Computed values

GGA-PBEsol gives vacancy-compensated Ca-doped Pca2₁ ZrO<sub>2</sub>, Ca on 3.12% of cation sites and vacancies on 1.56% of O sites (Zr<sub>31</sub>CaO<sub>63</sub> SQS supercell, one configuration, matched to the polar phase's (111) plane at +2% biaxial strain, own lowest-energy orientation) (remark: not checked against measurements) a shortest pseudocubic lattice parameter of 5.097 Å, an intermediate-length cell edge in the pseudocubic setting of 5.119 Å and a pseudocubic long-axis length of 5.302 Å.

RPBE//rev-vdW-DF2 gives the reaction of surface-bound MoNF with one hydrogen adatom that leaves MoN and HF adsorbed on the Mo/N-terminated (001) face of beta-phase Mo<sub>2</sub>N (remark: the saddle is only one stage's, and another may be higher; DFT didn't follow the whole path; the top lies below the separated reactants or products) a barrier height from the separately adsorbed reactants of 2.09 eV.

r²SCAN gives an O atom (bonded to 1 In, 1 Ga and 2 Zn; 3.44 Å from the defect) at interstitial H (charge -1; as a hydroxyl; nearest metals Zn at 2.4 Å, Ga at 2.5 Å, Zn at 3.0 Å, In at 3.2 Å and Ga at 3.3 Å) in amorphous InGaZnO_x (In/Ga/Zn molar ratio 4/2/3) (remark: such values missed their lab check; a learned potential made the glass; it may ionize in a larger cell; metals trap two of the electrons, and in HSE06 such forms are almost never as stable as charge +1; includes a lasting rearrangement of the glass) a C_Q(¹⁷O) of 2.80 MHz and an asymmetry parameter η of the electric field gradient tensor of 0.15.

RPBE on rescaled rev-vdW-DF2 geometries predicts that interstitial O in the subsurface of Si-terminated NiSi<sub>2</sub>(111) (O coverage of 2.0 atoms/nm², most favorable site at most 2.58 Å beneath the surface) (remark: the same calculation in rev-vdW-DF2 missed its lab check on pure metals) has an E<sub>abs</sub>(O) relative to gas-phase H<sub>2</sub>O minus H<sub>2</sub> (negative = energetically favorable) of 1.26 eV and an energy difference ΔE with respect to O at the surface adsorption site of 0.95 eV.

GGA-PBEsol predicts that the band of the O-H stretch of weakly hydrogen-bonded OH bonded to two Al (mixed with the O-H stretch of hydrogen-bonded OH bonded to two Al; one mode per cell) at the reacting site after the step O-H* + MoF6 → O-MoF5* + HF on hydroxylated α-Al2O3(0001), with 15.3 bridging OH per nm² (1.4 nm² cell) (remark: such values missed their lab check in r2SCAN+rVV10; the product may have lower forms) has a harmonic wavenumber of 3677 cm^-1.

r²SCAN+rVV10//rev-vdW-DF2 predicts that cyclo[CH<sub>2</sub>CH<sub>2</sub>CH<sub>2</sub>CH<sub>2</sub>CH<sub>2</sub>CH<sub>2</sub>]* → cyclo[CH<sub>2</sub>CH<sub>2</sub>CH<sub>2</sub>CH<sub>2</sub>CH<sub>2</sub>CH]* + H* on C54-type TiSi<sub>2</sub>(111) with Si termination (remark: the same calculation in rev-vdW-DF2 missed its lab check) has a transition-state energy relative to the adsorbed reactant of 1.50 eV and an energy of the activated complex relative to the reactant in the gas phase of 1.08 eV.

GGA-PBEsol predicts that lanthanum-doped wurtzite Al<sub>0.67</sub>Sc<sub>0.33</sub>N (8.33% of cation sites) (single-domain (0001) epitaxial film, -1% biaxial strain, alloy modeled by one Al<sub>28</sub>Sc<sub>16</sub>La<sub>4</sub>N<sub>48</sub> SQS) (remark: the same calculation in r2SCAN+rVV10 missed its lab check) has a d33,f (clamped film, out-of-plane) of 11.04 pm/V.

r²SCAN gives an O atom (bonded to 1 In and 3 Zn; 3.06 Å from the defect) at an O vacancy holding one H (charge +1; as H on metal; the missing O was bonded to 4 Zn; nearest metals Zn at 2.0 Å, Zn at 2.0 Å, Zn at 2.0 Å, Zn at 3.0 Å and Zn at 3.4 Å) in amorphous InGaZnO_x (In/Ga/Zn molar ratio 1/1/4) (remark: not checked against measurements; a learned potential made the glass; without the cell's charged background, about 0.2 eV higher per unit of positive charge; with the core hole its sign may differ) an initial-state O 1s binding energy relative to the average for oxygen in the defect-free film of 0.45 eV and an initial-state oxygen 1s core-electron binding energy minus that of the same atom without the defect of 0.37 eV.

r²SCAN-D4//PBE0-D3(BJ) predicts that the gas-phase reaction Se(NEt2)2 → SeH(NEt2) + EtN=CHMe (remark: not checked against measurements) has a reaction enthalpy at 298 K of 31.1 kJ/mol.

BEEF-vdW + harmonic transition-state theory on rescaled rev-vdW-DF2 geometries and vibrations predicts that outward diffusion of H at the Sc-terminated ScSi(010) surface (axes c < a < b, 1.7 H atoms/nm², from its most stable site up to 2.15 Å deep to that on the surface, no tunneling) (remark: not checked against measurements) has a base-10 logarithm of the rate constant in s⁻¹ at 200 °C of 6.6, a base-10 logarithm of the rate constant in s⁻¹ at 300 °C of 7.8 and a base-10 logarithm of the rate constant in s⁻¹ at 400 °C of 8.6.

r²SCAN+rVV10 gives single Ti atom on S-deficient freestanding monolayer 1T-HfS<sub>2</sub>, with a closest pair of S atoms removed from the top and bottom surfaces (transition state for permeation through the layer) (remark: the highest hop lies on one face, not in the crossing) a magnitude of z relative to the sheet midplane of 2.75 Å, a Bader charge of Ti of 1.07 e, a nearest-neighbor Ti–S distance of 2.31 Å, a nearest-neighbor Ti–Hf distance of 2.85 Å and an E<sub>def</sub> of the sheet of 0.33 eV.

scalar-relativistic r²SCAN predicts that an isolated pair of neutral Se and Xe atoms (lowest electronic state found) has a ΔE from the lowest to the next-lowest electronic configuration found at R = 0.3 Å of 0.59 eV, a ΔE from the lowest to the next-lowest electronic configuration found at R = 0.35 Å of 0.23 eV, a ΔE from the lowest to the next-lowest electronic configuration found at R = 0.4 Å of 0.21 eV, a ΔE from the lowest to the next-lowest electronic configuration found at R = 0.5 Å of 0.10 eV, a ΔE from the lowest to the next-lowest electronic configuration found at R = 0.7 Å of 0.18 eV and a ΔE from the lowest to the next-lowest electronic configuration found at R = 2.6 Å of 0.22 eV.